First-principles data

Crystal & System & Theory & Remark & Result \\
\hline
O diffusion along the coincidence interface between Cu (111) and the Al-terminated (0001) face of α-Al2O3 & 13:4 coincidence cell, rotation angle 13.9°, Al2O3 strained by -4.2% and -4.2% & RPBE & the same calculation in r2SCAN missed its lab check; an idealized interface; the cell's two interfaces act on each other across the thin layer & energy of substitutional O above the most favourable O configuration there 0.61 eV; interstitial O energy relative to the most stable O site there 0.00 eV \\
O diffusion along the metastable form of the coincidence interface of Mo(110) with two sheets of graphene & surface cell ratio 16:22, relative rotation 6.2°, residual graphene strain -0.1% / -2.6% & RPBE+D4 & the same calculation in r2SCAN missed its lab check; an idealized interface; its electronic state is unsure; its dispersion energy is unsure; the clean interface may be only metastable & energy of substitutional O above the most favourable O configuration there 1.17 eV \\